formula; system; functional; remark; O Bader charge (ground state) [e]; Bader charge of O with the core hole (hole charge included) [e]
hydroxylated m-HfO2(-111) slab with 2.3 singly coordinated and 2.3 bridge-bonded OH groups per nm² of surface; "surface O atom (bonded to H and 2 Hf; donating an H bond to O; 0.6 Å below the surface's top heavy atom; one of 3 alike)"; r2SCAN on r2SCAN+rVV10 geometries; -; -1.37; -0.83
α-cristobalite SiO2(101) slab with single (Q3) silanols at a coverage of 4.9 nm⁻²; "surface O atom (bonded to Si, and to Zr of the adsorbate; 0.3 Å below the adsorbate-free surface's top heavy atom) beside the adsorbed product of the step O-Zr(C5H5)(NMe2)2* → O-ZrH(C5H5)(NMe2)* + MeN=CH2 (earlier: ZrCp(NMe2)3 binds at O-H and loses NMe2 as HNMe2), θ = 0.61 nm⁻²"; r2SCAN on r2SCAN+rVV10 geometries; the product may have lower forms; -1.48; -0.85
amorphous Al2O3 with 7.2 OH per nm²; "surface O atom (bonded to H and Al, and to Si of the adsorbate; 0.5 Å below the adsorbate-free surface's top heavy atom) beside intact adsorbed SiBr4, coverage 0.90 per nm²"; r2SCAN on r2SCAN+rVV10 geometries; "one small patch, and a learned potential made the glass; the surface is metastable, as it has a lower form; at best metastable, as a reacted form is lower"; -1.53; -0.95